Simulation summary

## clean (100)-oriented MgO surface, surface Mg atom (bonded to 5 O, and to W of the adsorbate; level with the adsorbate-free surface's top heavy atom) beside intact adsorbed W(CO)6, adsorbate coverage of 0.71 per nm²
r2SCAN+rVV10 results
length of the shortest magnesium–oxygen bond: 2.01 Å
largest bond length d(Mg–O): 2.12 Å
substrate–adsorbate bond distance d(Mg–W): 3.40 Å